[DFT (r2SCAN)] (100)-oriented WTi surface (space group Amm2, #38), outermost layer TiW3, subsurface Ti3W: work function = 4.8 eV
[r2SCAN+rVV10] (010)-oriented Sn2BaS5 surface (space group Pccn, #56), outermost layer a half layer of BaS, subsurface S: surface energy σ = 0.6 J m⁻²
[hybrid DFT (HSE06)] baddeleyite (zirconia), Hf-C pair (Hf_Zr–C_O) (remark: C_O–Hf_Zr(+6) may not be converged; C_O(+6) may not be converged): Eb (positive if bound) for Fermi level at the host's own trapped hole's level = 0.04 eV
[r2SCAN+U] (001)-oriented K2Ni(H2P2O7)2·2H2O surface (space group P-1, #2), outermost layer O, subsurface H, O and HO, from the bulk band edges: conduction band minimum below the vacuum level = 2.4 eV
[DFT (r2SCAN)] Ru2Gd5O12 (space group C2/m, #12): mean atomic volume = 14 A^3/atom
[hybrid DFT (HSE06)] Zn2MgSe3 (space group Cc, #9), Se-on-Zn antisite (Se_Zn), Wyckoff position 4a (0.0, 0.42, 0.0): (1+/2+) thermodynamic transition level above the valence band edge = 0.31 eV, (1+/2+) thermodynamic transition level below the conduction band edge = 2.47 eV, (0/1+) thermodynamic transition level above the valence band edge = 0.64 eV, (0/1+) thermodynamic transition level below the conduction band edge = 2.14 eV, (1-/0) thermodynamic transition level above the valence band edge = 1.95 eV, (1-/0) thermodynamic transition level below the conduction band edge = 0.83 eV
[r2SCAN+U] (01-12)-oriented Ni3Mg5O8 surface (space group R-3m, #166), outermost layer Mg2Ni2O4, subsurface Mg3NiO4, from the bulk band edges: conduction band minimum below the vacuum level = 1.2 eV
[DFT (r2SCAN)] (101)-oriented AgZr2Mg surface (space group P4mm, #99), outermost layer Ag, subsurface Mg: work function = 4.0 eV
[DFT (r2SCAN)] Cr0.278Nb0.722Si2 (space group P6222, #180), chemically disordered alloy: ΔH_mix = 52.4 meV atom⁻¹, regular-solution interaction parameter = 0.784 eV per shared site, total spin moment per atom = 0.04 μB per atom, calculated density = 5.50 g/cm3, relative volume deviation from Vegard's law = 1.2 %
[DFT (r2SCAN)] (001)-oriented Pt3Ge2 surface (space group Pnma, #62), outermost layer 2 Ge (out of Pt4Ge4), subsurface Pt, Pt4Ge2 (out of Pt4Ge4) and Pt: directionally averaged tensile surface stress = 1.1 N/m
[DFT (r2SCAN)] AgAlSe1.25S0.75 (space group I-42d, #122), chemically disordered alloy: avg. NN spacing (Ag–S) = 2.57 Å, avg. NN spacing (Ag–Se) = 2.67 Å, avg. NN spacing (Al–S) = 2.27 Å, avg. NN spacing (Al–Se) = 2.39 Å
[hybrid DFT (HSE06)] wurtzite aluminum nitride (space group P63mc, #186), Ge-C pair (Ge_Al–C_N) (remark: shallow levels aren't counted): maximum stable charge = 1 e, lower limit of the stable charge-state range = -2 e
[r2SCAN with HSE06 band edges] α-calcium silicon nitride, Ca-site vacancy (V_Ca), crystallographic site 8c, frac. coords. [0.24, 0.51, 0.57]: number of unpaired spins in charge state -1 = 1, number of unpaired spins in charge state -2 = 0.00
[DFT (r2SCAN)] (02-21)-oriented Fe12LaB6 surface (space group R-3m, #166), outermost layer 2 Fe, subsurface Fe2B: work function = 4.5 eV
[hybrid DFT (HSE06)] wurtzite gallium nitride, Si-Fe pair (Si_Ga–Fe_Ga): (0/1+) thermodynamic transition level above the valence band edge = 2.18 eV, (0/1+) thermodynamic transition level below the conduction band edge = 1.01 eV
[DFT (r2SCAN)] YAlO3 (space group Pnma), (100) surface, ending in 2 O over Y, from the bulk band edges: valence band maximum below the vacuum level = 7.0 eV
[r2SCAN+rVV10 with HSE06 band edges] HgBaSe2 (space group Pmc21, #26), Eu on the Hg site (Eu_Hg), 2b site (0.5, 0.14, 0.51), under growth conditions most favorable to the defect: defect formation energy at the valence band maximum (q = +1) = 0.28 eV, defect formation energy at the valence band maximum (q = 0) = 0.89 eV, defect formation energy at the valence band maximum (q = -1) = 2.62 eV
[r2SCAN+rVV10 with HSE06 band edges] CdErCsTe3 (space group Cmcm, #63), Ba on the Cs site (Ba_Cs), at the allowed chemical potentials that minimize its formation energy: defect formation energy at the valence band maximum (q = +1) = -0.38 eV, defect formation energy at the valence band maximum (q = 0) = 1.68 eV, defect formation energy at the valence band maximum (q = -1) = 3.42 eV
[DFT (r2SCAN)] NaLa(SO4)2 (sodium lanthanum sulfate) (space group P-1, #2), neutral Na-site vacancy (V_Na), Na-rich: E_f = 6.0 eV
[DFT (r2SCAN)] Mg2NiRh5B2 (space group P4/mbm), (100) surface, ending in Rh over Mg: work function = 4.1 eV
[hybrid DFT (HSE06)] C (space group Fd-3m), N on C's site next to Sn on C's site: Eb (positive if bound) for N_C[1+] + Sn_C[0] -> (N_C–Sn_C)[1+] = 1.58 eV, Eb (positive if bound) for N_C[0] + Sn_C[0] -> (N_C–Sn_C)[0] = 1.52 eV, Eb (positive if bound) for N_C[1-] + Sn_C[0] -> (N_C–Sn_C)[1-] = 2.28 eV
[hybrid DFT (HSE06)] (001)-oriented Hf3Sr4O10 surface (space group I4/mmm, #139), outermost layer O, subsurface Sr, from the bulk band edges: valence band maximum below the vacuum level = 5.4 eV
[DFT (r2SCAN)] (110)-oriented InAg2BSe4 surface (space group I-4, #82), outermost layer AgBSe2, subsurface Se and, on the other side, outermost layer Se, subsurface AgIn: avg. surface energy γs = 0.29 J m⁻², average of the principal surface stresses (mean of both faces, tension positive) = 0.6 N/m
[DFT (r2SCAN)] (12-1)-oriented Al2MnSe2S2 surface (space group C2, #5), outermost layer Al2MnSe2S2, subsurface Al2MnSe2S2, from the bulk band edges: valence band maximum below the vacuum level = 6.6 eV